Computed values

compound & case & functional & remark & ⁷¹Ga NMR quadrupolar coupling parameter C_Q [MHz] \\
\hline
amorphous InGaZnO4 & Ga atom (bonded to 4 O at 1.81 to 1.85 Å), defect-free, quenched sample 6 & LAK on r²SCAN geometries & such values missed their lab check; a learned potential made the glass & 8.2 \\